Calculated properties

DFT (PBEsol) gives ScCs$_{2}$I$_{5}$ (space group No. 123) (+0.75% uniaxial strain along [001]) a cell volume per atom of 47.9 A^3/atom.

r2SCAN+rVV10 predicts that ordered SrSe$_{0.8}$Te$_{0.2}$ (space group No. 87) has a cell volume per atom of 31.9 A^3/atom.